Computed values

Within HSE06, Y2Mg3PdSb4 (P-3m1) is found to have a calculated smallest direct band-gap energy E_g,dir of 0.50 eV.
BS₂ClF₆ (P1) was studied in rev-vdW-DF2, where its calculated smallest direct band-gap energy E_g,dir equals 2.96 eV.
Within HSE06, Li₂CN₂ (I4/mmm) is found to have a calculated smallest direct band-gap energy E_g,dir of 4.89 eV.
Rb2PtSe2 (Immm) was studied in HSE06, where its calculated smallest direct band-gap energy E_g,dir equals 2.68 eV.
Within PBE, Li₂N₃Cl (P2₁/m) is found to have a calculated smallest direct band-gap energy E_g,dir of 4.77 eV.
As₂O₅ (C2/c) was studied in HSE06, where its calculated smallest direct band-gap energy E_g,dir equals 4.24 eV.
Li4VI6F (Cm) was studied in r2SCAN+U+rVV10, where its calculated smallest direct band-gap energy E_g,dir equals 1.06 eV.
RhNa₃F₆ (P2₁/c) was studied in HSE06, where its calculated smallest direct band-gap energy E_g,dir equals 4.68 eV.
Within HSEsol, CaLiCsTe₂ (I4̄m2) is found to have a calculated smallest direct band-gap energy E_g,dir of 3.49 eV and a ρ of 3.86 g/cm³.
TiLi₃RbS₄ (R3m) was studied in r2SCANh, where its calculated smallest direct band-gap energy E_g,dir equals 4.06 eV, its ρ equals 2.05 g/cm³ and its energy relative to the most stable decomposition products equals 21 meV atom⁻¹.
Within HSE06, ZnKN (P4/nmm) is found to have a calculated smallest direct band-gap energy E_g,dir of 1.47 eV.
Within HSE06, Al₂MgH₈ (C2/m) is found to have a calculated smallest direct band-gap energy E_g,dir of 4.20 eV.